Calculated properties

| compound | space group | theory | remark | net magnetization [μB/atom] |
|---|---|---|---|---|
| Ba2SnTe4 | I-42m | r²SCAN | - | 0.00 |
| monoclinic CrOTe2Y | C2/m | r²SCAN | - | 0.62 |
| monoclinic EuCl2·2H2O | C2/m | r2SCAN+D3 | the magnetic order is undecided | 0.78 |
| orthorhombic Cd2HgI6 | F222 | PBE | - | 0.00 |